Simulation summary

Ir(111) surface with a 1/4 ML (2×2) oxygen overlayer in fcc hollow sites, Si atom (bonded to 3 H, and to Ir of the surface) of intact adsorbed SiH3, adsorbed at an areal density of 0.98/nm² by r²SCAN+rVV10 (remark: at best metastable, as a reacted form is lower) -> length of the Si–H bond 1.49 Å, Si–Ir bond length to the surface 2.39 Å, height relative to the topmost heavy atom of the surface before adsorption 1.2 Å
clean GaN(10$\bar{1}$0) surface, Si atom (in H2ISi; bonded to 2 H and I, and to N of the surface) of reacted SiH2I2 (split into H2ISi (on Ga and N) and I (on Ga)), adsorbed at an areal density of 1.01/nm² by r²SCAN+rVV10 (remark: other products may be lower) -> length of the Si–H bond 1.47 Å, length of the Si–I bond 2.60 Å, Si–N bond length to the surface 1.74 Å, height relative to the topmost heavy atom of the surface before adsorption 1.9 Å
chlorine-passivated Si$_{0.5}$Ge$_{0.5}$(100)-2×1 surface (one Cl on each dimer atom), Si atom (in H8NSi3; bonded to 2 H and N, and to Cl of the surface) of reacted trisilylamine (split into ClH8NSi3 (with Cl from the slab, with no bond to the surface) and H (on Ge)), adsorbed at an areal density of 0.82/nm² by r²SCAN+rVV10 (remark: one random arrangement of the alloy; other products may be lower) -> length of the Si–H bond 1.48 Å, length of the Si–N bond 1.71 Å, Si–Cl bond length to the surface 2.07 Å, height relative to the topmost heavy atom of the surface before adsorption 3.9 Å